First-principles data

crystal  functional  remark  result
gas-phase reaction TaO(OiPr)3 → TaO(OiPr)2 + OiPr  a collision-limit estimate on PBE0-D3(BJ)  not checked against measurements  log10 of an upper bound on the high-pressure rate constant in s⁻¹ (200 °C) -31.2; log10 of an upper bound on the high-pressure rate constant in s⁻¹ (300 °C) -22.0; log10 of an upper bound on the high-pressure rate constant in s⁻¹ (400 °C) -15.6
gas-phase reaction [GaPh3]2 → 2 GaPh3  a collision-limit estimate on ωB97M-V//PBE0-D3(BJ)  not checked against measurements; the dimer is a loose pair  log10 of an upper bound on the high-pressure rate constant in s⁻¹ (200 °C) 12.9